{"formula": "indium tribromide", "sg": "C2/m", "xc": "evGW0@PBEsol", "calculated direct gap E_g,dir [eV]": 4.713}
{"formula": "Ti4As3", "sg": "I-43d", "xc": "DFT (r2SCAN)", "electronic DOS in a window of about ±0.4 eV centered on the Fermi energy [states/eV per atom]": 0.765}
{"formula": "Al1 Au2 Hf3", "sg": "Fd-3m", "case": "Ag(Au), 1 out of 8", "xc": "DFT (r2SCAN)", "cell parameter a [angstrom]": 12.24, "average bond length at the dopant site (12 nearest neighbors) [angstrom]": 2.894, "change in average atomic volume [%]": 0.054}
{"formula": "Ag2SiS3", "sg": "Cmc21", "case": "(100) surface, 11.4 Å film", "xc": "HSE12s", "electron affinity χ [eV]": 3.5}